According to PET-MAD-S 1.6 (machine-learned potential), triclinic Hg₆S₂Te₃Se (P1) has a compression modulus of 45 GPa. At the SevenNet-l3i5 (machine-learned potential) level, orthorhombic La₄CS₂ (Cmmm) shows a compression modulus of 56 GPa. According to PET-MAD-S 1.6 (machine-learned potential), cubic InPdZr₆ (Pm3̄) has a compression modulus of 99 GPa. At the PET-OMAD-S (machine-learned potential) level, Mg2Y3In (P-3m1) shows a compression modulus of 46 GPa. According to PBEsol, W5MoN6 (P3m1) has a compression modulus of 314 GPa. According to HSE06, orthorhombic AuSr₂ (Pnnm) has a compression modulus of 21 GPa. According to PBEsol, CsCd4P2As (P4/mmm) has a compression modulus of 32 GPa. According to PET-OMAD-S (machine-learned potential), L21 InCu₂Y has a compression modulus of 90 GPa.